Calculated properties

When the (010) face of Hf4CN [Cmmm, no. 65] (d_slab = 7.6 Å) is calculated with PET-OMat-S (machine-learned potential), the surface energy per unit area is 1.75 J m⁻².
Measurements on TiO2 (I41/amd) find a band gap of 3.2 eV (anatase, bulk). When anatase titania is calculated with GGA-PBEsol, the computed largest E_g near the Fermi energy is 2.105 eV and the computed energy of the lowest unoccupied state relative to the highest occupied state is 2.105 eV.
When a neutral In vacancy (site 1 of 3) in InGaAs2 [P3m1] (48-atom cell) is calculated with GGA-PBE (remark: doubtful), the total spin moment per cell is 1.027 μB.
We ran GGA-PBEsol on Ge on the Si site (Ge_Si) in ZrVCoSi2 [I-4m2, no. 119] (doped with 25% germanium) and found that its average DOS within approximately ±0.4 eV of the Fermi level is 0.849 states/eV per atom, its spin polarization near E_F is 15.47 %, its total spin moment per cell is 3.801 μB and its max. atomic spin moment m_s is 0.865 μB.
We ran PET-OMAD-S (machine-learned potential) on Ta2NbWO8 [P-1] and found that its compression modulus is 263 GPa.
We ran GGA-PBEsol on TiCo6Si6 [P6/mmm, no. 191] and found that its theoretical density is 6.399 g cm⁻³, its mean nearest-neighbour distance is 2.338 angstrom, its lattice parameter along the a axis is 4.805 angstrom, its unit-cell edge length c is 7.398 angstrom and its average nearest-neighbor distance around Si (CN = 6) is 2.366 angstrom.
We ran GGA-PBEsol on a neutral Sb interstitial in rhombohedral Sb [R-3m] (32-atom cell) and found that its maximum host-atom displacement is 0.422 angstrom.
When the (010) face of CoFe [P2_1/m, no. 11] (d_slab = 12.0 Å) is calculated with GGA-PBEsol, the average DOS within approximately ±0.2 eV of the Fermi level is 0.933 states/eV per atom, the spin polarization near E_F is -68.63 % and the max. atomic spin moment m_s is 2.864 μB.
When the (11-20) face of zinc silicon nitride (ZnSiN2) [R3m, no. 160] (d_slab = 4.6 Å) is calculated with LDA, the valence band maximum below the vacuum level is 5.71 eV.
We ran rev-vdW-DF2 on a free-standing 2D crystal of cobalt iodide (CoI2) [P-3m1, no. 164] (4 monolayers) and found that its mean nearest-neighbour distance is 2.651 angstrom, its vertical distance between the top and bottom atoms is 21.68 angstrom and its average interlayer distance d is 6.258 angstrom.
When ordered W0.5Mo0.5STe [Cm, no. 8] is calculated with PET-OMAD-S+D3(BJ) (machine-learned potential), the isotropic shear modulus μ (Hill approximation) is 51.37 GPa, the Young's modulus (Voigt–Reuss–Hill average) is 129.2 GPa and the Poisson's ratio (Voigt–Reuss–Hill average) is 0.258.
We ran GGA-PBE on ordered PbS0.5Se0.5 [R-3m, no. 166] and found that its cell volume per atom is 28.5 Å3/atom.